First-principles data

compound, space group, system, experimental value, method, remark, result
KLuTe2, R-3m, -, -, HSE06, -, computed Eg 2.0 eV
TiCrH3, P4/nmm, -, -, r²SCAN, -, volumetric mass density 4.45 g/cm3; signed distance to the hull of all other phases (positive above) 39 meV per atom; atomization energy per atom 3.33 eV atom⁻¹; DOS(EF) 0.24 per eV per atom
Sr2Mg3Al, P63/mmc, -, -, "r2SCAN, from the optical spectrum", -, free-carrier plasma energy 3.06 eV
HfCu2Si2, I4/mmm, -, -, "r2SCAN, from the Fermi surface", -, ⟨ωp⟩ 3.19 eV
rutile TaO2, P42/mnm, -, -, r²SCAN, -, magnetic moment per atom 0.0 μB/atom
LiInSi2As4, I-4, -, -, r2SCAN+rVV10, -, magnetic moment per atom 0.0 μB/atom
B2 KCl, -, gap: G0W0, KCl (Fm-3m): exciton binding energy 0.9 eV, the Bethe-Salpeter equation (on r2SCAN's bands), -, BSE binding energy of the lowest singlet exciton 0.915 eV; splitting between the lowest singlet and the lowest bright exciton 0.000 meV; total oscillator strength per unit volume of the lowest-energy bright exciton 11.88 per nm³; singlet–triplet exchange splitting of the lowest exciton 162.7 meV
Tl2ZnGeTe4, I-42m, -, -, HSE06, -, computed lowest direct bandgap 0.72 eV
LiPt2Al, I4/mmm, -, -, r²SCAN, -, volumetric mass density 13.20 g/cm3; signed distance to the hull of all other phases (positive above) -60 meV per atom; atomization energy per atom 5.15 eV atom⁻¹; DOS(EF) 0.17 per eV per atom
RbK2Se3, Amm2, -, -, HSE06, -, computed lowest direct bandgap 2.20 eV
Zr2N2ICl, P2/m, -, -, r2SCAN+rVV10, -, volumetric mass density 5.34 g/cm3; signed distance to the hull of all other phases (positive above) -6 meV per atom; atomization energy per atom 5.99 eV atom⁻¹
TlCa2SbTe4, P21/m, -, -, HSE06, -, computed Eg 0.9 eV
PbAs2Te4, R-3m, -, -, r2SCAN+rVV10, -, magnetic moment per atom 0.0 μB/atom
TaB2Se4, P3m1, -, -, GGA-PBE, -, V/N 21 Å³/atom
YMgCu, P-62m, -, -, r²SCAN, -, magnetic moment per atom 0.0 μB/atom
BaGa3SCl3, Pm-3m, -, -, r2SCAN+D3, -, volumetric mass density 3.54 g/cm3; signed distance to the hull of all other phases (positive above) 479 meV per atom
KNa2BN2, I4/mmm, -, -, "AMSET (r2SCAN's bands fitted to HSE06's, with spin-orbit coupling)", -, hole drift mobility μ computed using AMSET at a carrier density of 10¹⁹ cm⁻³ and 300 K 2 cm²/Vs; Fröhlich scattering rate for holes in the pristine material at room temperature 466.0 per ps; fraction of hole scattering due to polar phonons in the pure crystal at room temperature 94 %
Sn3O2(OH)2, P-421c, -, -, HSE06, -, computed Eg 2.9 eV
CsCl-type MgRh, -, -, -, r²SCAN, -, volumetric mass density 7.16 g/cm3; signed distance to the hull of all other phases (positive above) -75 meV per atom; atomization energy per atom 4.04 eV atom⁻¹; DOS(EF) 0.45 per eV per atom
Al3AsS6, R3, -, -, LDA, -, TDDFT absorption depth at 30.4 nm 269.5 nm; TDDFT absorption depth at 58.4 nm 25.1 nm; TD-DFT reflectivity R at λ = 30.4 nm 0.18 %; TD-DFT reflectivity R at λ = 58.4 nm 6.5 %; 1/e absorption depth at 30.4 nm normalised to that at 58.4 nm 10.7
α-LiAlO2, -, "gap: HSE06, wavelength: 589, thickness: 500", "LiAlO2 (phase not stated): refractive index 1.606 (at 589 nm, along c)", "r2SCAN with independent particles and HSE06's gap, at long wavelengths", -, long-wavelength refractive index (IPA) 1.67; static birefringence Δn (IPA) 0.020
Rh3ZnAl2, P-3m1, -, -, r²SCAN, -, V/N 13 Å³/atom
Nb2O4(TeO3), C2, -, -, r2SCAN+D4, without LO-TO splitting, ω_max(Γ) 930 cm⁻¹
KBH4, R3m, -, -, r²SCAN, -, k²_max (thickness-shear mode) 17.7 %